DFT results

r2SCAN+rVV10 with HSE06 band edges gives the Ac2O3(0001) [P-3m1]/HfO2(111) [Fm-3m] interface a valence-band edge of Ac2O3 above that of HfO2 of 1.52 eV and a conduction-band edge of Ac2O3 above that of HfO2 of 0.97 eV. r2SCAN+rVV10 with HSE06 band edges gives R-3 CaPtF6(01-12) on C2/m As2Te3(001) a valence-band edge of CaPtF6 above that of As2Te3 of -3.78 eV and a conduction-band edge of CaPtF6 above that of As2Te3 of 0.21 eV. r2SCAN+rVV10 with HSE06 band edges gives R3m Sb2TeSe2(0001) on R-3c AlF3(01-12) a valence-band edge of Sb2TeSe2 above that of AlF3 of 8.35 eV and a conduction-band edge of Sb2TeSe2 above that of AlF3 of -1.89 eV. r2SCAN+rVV10 predicts that the AlInP2(100) [P-4m2] [zincblende (110)]/ZnGeAs2(110) [I-42d] interface (remark: not checked against measurements) has a valence-band edge of AlInP2 above that of ZnGeAs2 of -0.70 eV and a conduction-band edge of AlInP2 above that of ZnGeAs2 of 0.51 eV. DFT-HSE06 gives the AgGaTe2(110) [I-42d]/ZnSnSb2(110) [I-42d] interface (remark: not checked against measurements) a valence-band edge of AgGaTe2 above that of ZnSnSb2 of -0.56 eV and a conduction-band edge of AgGaTe2 above that of ZnSnSb2 of 0.14 eV. r2SCAN+rVV10 with HSE06 band edges gives the As2Te3(001) [C2/m]/RbSmO2(0001) [R-3m] interface (remark: 4f levels left out) a valence-band edge of As2Te3 above that of RbSmO2 of 0.29 eV and a conduction-band edge of As2Te3 above that of RbSmO2 of -3.93 eV. r2SCAN+rVV10 with HSE06 band edges gives I4/m Ga2Te5(101) on F-43m AlP(110) a valence-band edge of Ga2Te5 above that of AlP of 0.61 eV and a conduction-band edge of Ga2Te5 above that of AlP of -0.16 eV. r2SCAN+rVV10 with HSE06 band edges predicts that the Ca4Bi2O(001) [I4/mmm]/Mg2NF(001) [I41/amd] interface has a valence-band edge of Ca4Bi2O above that of Mg2NF of 2.56 eV and a conduction-band edge of Ca4Bi2O above that of Mg2NF of -0.19 eV. r2SCAN+rVV10 with HSE06 band edges gives the BaMg2As2(0001) [P-3m1]/BeF2(10-10) [P3121] interface a valence-band edge of BaMg2As2 above that of BeF2 of 6.59 eV and a conduction-band edge of BaMg2As2 above that of BeF2 of -2.90 eV. r2SCAN+rVV10 with HSE06 band edges predicts that P-4m2 CdZnTe2(001) [zincblende (100)] on I-42d CuAlTe2(001), fit 2 (remark: not checked against measurements) has a valence-band edge of CdZnTe2 above that of CuAlTe2 of -0.24 eV and a conduction-band edge of CdZnTe2 above that of CuAlTe2 of -0.82 eV. r2SCAN+rVV10 with HSE06 band edges gives the As2Se3(010) [P21/c]/HfS3(001) [P21/m] interface a valence-band edge of As2Se3 above that of HfS3 of 0.87 eV and a conduction-band edge of As2Se3 above that of HfS3 of 0.90 eV. r2SCAN+rVV10 with HSE06 band edges gives the ZnCr2O4(100) [Fd-3m]/Ba2NF(10-14) [R-3m] interface a valence-band edge of ZnCr2O4 above that of Ba2NF of -1.64 eV and a conduction-band edge of ZnCr2O4 above that of Ba2NF of 0.78 eV. r2SCAN+rVV10 with HSE06 band edges gives the MoS2(0001) [R3m]/GaSe(0001) [P-6m2] interface a valence-band edge of MoS2 above that of GaSe of -0.33 eV and a conduction-band edge of MoS2 above that of GaSe of -0.70 eV. r2SCAN+rVV10 with HSE06 band edges gives the PbTe(100) [Fm-3m]/CdCl2(0001) [R-3m] interface a valence-band edge of PbTe above that of CdCl2 of 4.16 eV. r2SCAN+rVV10 with HSE06 band edges gives the ZnTe(110) [F-43m]/TlInTe2(110) [I4/mcm] interface a valence-band edge of ZnTe above that of TlInTe2 of -0.21 eV and a conduction-band edge of ZnTe above that of TlInTe2 of 0.91 eV. r2SCAN+rVV10 with HSE06 band edges gives the Si3N4(11-20) [P63/m]/ZnTe(110) [F-43m] interface a valence-band edge of Si3N4 above that of ZnTe of -2.47 eV and a conduction-band edge of Si3N4 above that of ZnTe of 1.29 eV. r2SCAN+rVV10 with HSE06 band edges gives the Pb2ZrTiO6(100) [I4mm] [perovskite (110)]/CdTe(110) [F-43m] interface a valence-band edge of Pb2ZrTiO6 above that of CdTe of -1.60 eV. r2SCAN+rVV10 with HSE06 band edges gives the AlGaN2(010) [Pmc21] [wurtzite (10-10)]/BeO(10-10) [P63mc] interface a valence-band edge of AlGaN2 above that of BeO of 1.68 eV and a conduction-band edge of AlGaN2 above that of BeO of -3.52 eV. r2SCAN+rVV10 with HSE06 band edges predicts that P4/nmm BaHfN2(001) on Fm-3m SrCl2(111) has a valence-band edge of BaHfN2 above that of SrCl2 of 4.80 eV and a conduction-band edge of BaHfN2 above that of SrCl2 of 0.29 eV. r2SCAN+rVV10 with HSE06 band edges gives the AlGaAs2(001) [P-4m2] [zincblende (100)]/CdSnP2(100) [I-42d] interface, coincidence cell 4 (remark: not checked against measurements) a valence-band edge of AlGaAs2 above that of CdSnP2 of 0.11 eV and a conduction-band edge of AlGaAs2 above that of CdSnP2 of 0.66 eV. r2SCAN+rVV10 with HSE06 band edges predicts that the SiSe2(100) [Ibam]/Mg2PN3(100) [Cmc21] interface has a valence-band edge of SiSe2 above that of Mg2PN3 of -1.82 eV and a conduction-band edge of SiSe2 above that of Mg2PN3 of -4.31 eV. r2SCAN+rVV10 with HSE06 band edges gives the Pb2O3(100) [P21/c]/AlInP2(112) [P-4m2] [zincblende (110)] interface a valence-band edge of Pb2O3 above that of AlInP2 of -1.36 eV and a conduction-band edge of Pb2O3 above that of AlInP2 of -1.56 eV. r2SCAN+rVV10 with HSE06 band edges gives the BiF3(010) [Pnma]/Ca4As2O(001) [I4/mmm] interface a valence-band edge of BiF3 above that of Ca4As2O of -4.64 eV. r2SCAN+rVV10 with HSE06 band edges gives Fm-3m CaF2(110) on I-42d AgAlTe2(101) a valence-band edge of CaF2 above that of AgAlTe2 of -3.95 eV and a conduction-band edge of CaF2 above that of AgAlTe2 of 3.58 eV. r2SCAN+rVV10 with HSE06 band edges gives Fm-3m Li2Te(110) on Pca21 HfO2(110) a valence-band edge of Li2Te above that of HfO2 of 3.07 eV and a conduction-band edge of Li2Te above that of HfO2 of -0.05 eV. r2SCAN+rVV10 with HSE06 band edges predicts that the Cu2ZnSiS4(010) [Pmn21]/PbS(111) [Fm-3m] interface has a valence-band edge of Cu2ZnSiS4 above that of PbS of -1.66 eV. r2SCAN+rVV10 with HSE06 band edges predicts that the NaH(100) [Fm-3m]/CdSe(110) [F-43m] interface has a valence-band edge of NaH above that of CdSe of -0.97 eV and a conduction-band edge of NaH above that of CdSe of 2.54 eV. r2SCAN+rVV10 with HSE06 band edges predicts that the Ca3SnO(100) [Pm-3m]/Ba2SnO4(001) [I4/mmm] interface has a valence-band edge of Ca3SnO above that of Ba2SnO4 of 5.09 eV and a conduction-band edge of Ca3SnO above that of Ba2SnO4 of 0.91 eV. r2SCAN+rVV10 with HSE06 band edges gives the AlN(10-10) [P63mc]/SrCaSi(100) [Pnma] interface a valence-band edge of AlN above that of SrCaSi of -3.10 eV and a conduction-band edge of AlN above that of SrCaSi of 1.70 eV. r2SCAN+rVV10 with HSE06 band edges predicts that the InGa3N4(010) [Cm] [wurtzite (11-20)]/CoAsS(010) [Pca21] interface has a valence-band edge of InGa3N4 above that of CoAsS of -0.43 eV and a conduction-band edge of InGa3N4 above that of CoAsS of -0.03 eV. r2SCAN+rVV10 with HSE06 band edges gives R-3m CuRhO2(10-14) on P42/mnm SnO2(110) a valence-band edge of CuRhO2 above that of SnO2 of 2.47 eV and a conduction-band edge of CuRhO2 above that of SnO2 of 1.91 eV. r2SCAN+rVV10 with HSE06 band edges gives the Ba2BiSbO6(10-14) [R-3]/BeSe(110) [F-43m] interface a valence-band edge of Ba2BiSbO6 above that of BeSe of -0.54 eV and a conduction-band edge of Ba2BiSbO6 above that of BeSe of -1.18 eV.